First-principles data

Within r²SCAN+rVV10, CuSrTe3Y (Cmcm) is found to have a formation energy of -1.42 eV per atom.
GeRu (Pm-3m) was studied in r²SCAN, where its formation energy equals -0.22 eV per atom.
Within r²SCAN, Chevrel-phase Mo3Te4 is found to have a formation energy of -0.30 eV per atom.
Nb2PtS7 (C2/m) was studied in r²SCAN+D4, where its formation energy equals -0.85 eV per atom.